1. tetragonal NiAu₄Cu₅(110) surface (#123), slab thickness = 7.9 Å: HSE06 calculated band gap 0.00 eV